First-principles data

- ordered GaTe0.5Se0.5 in C2/m, #12, 2D form, 1 layer thick: DFT (LDA) ionization potential 5.71 eV
- γ-Ag9In4, neutral silver self-interstitial (Ag_i), 52-atom cell, Ag-rich growth conditions: r2SCAN+D4 (remark: doubtful) E_f 1.40 eV
- La2MnAuN (lanthanum manganese gold nitride) in P4/mmm, #123: DFT-PBEsol stiffness matrix element C13 54.12 GPa, stiffness matrix element C33 290.3 GPa, stiffness matrix element C44 27.33 GPa, maximum atom-resolved spin moment 0.585 μB, ν (Hill average) 0.325
- NbWSe3Te in P3m1, #156, antimony substituting for tellurium (Sb_Te) (site 2 of 2), 1 in every 6 substituted: r2SCAN+rVV10 length of lattice vector a 3.424 Å, lattice parameter c 26.68 Å, mean distance between the dopant and its 3 nearest neighbours 2.779 Å, ΔV_atom/V_atom -0.457 %
- Cu3SiTe4 in I-42m, #121, neutral vacant silicon site (Va_Si), 32-atom supercell: r2SCAN+SOC D(E) averaged from about 0.4 eV below to about 0.4 eV above EF 0.520 states/eV per atom
- Y-Sc-Sn compound YScSn in P4/nmm, #129, neutral tin antisite on the scandium site (Sn_Sc), 24-atom supercell: DFT-r2SCAN average nearest-neighbor outward relaxation at the defect site 0.008 Å, maximum atomic displacement in the host lattice 0.154 Å
- HCoOCl in P63mc, #186, (11-20)-oriented surface, 8.2 Å thick: DFT-HSE06 slab thickness between the outermost nuclei 7.734 Å, separation of the closest pair of atoms 0.959 Å
- Ba-Pd-Zn compound Ba6Pd2Zn in P-31m, #162: DFT-PBEsol cell volume per atom 44.4 A^3/atom